compound; method; remark; activation barrier relative to the adsorbed reactant [eV]; transition-state energy referenced to the vapor-phase reactant [eV]
*MoF₆ → *MoF₅ + *F over Mo(111); optB88-vdW//rev-vdW-DF2; "the same calculation in rev-vdW-DF2 missed its lab check; the saddle is mainly another motion than the bond's breaking"; 0.06; -3.45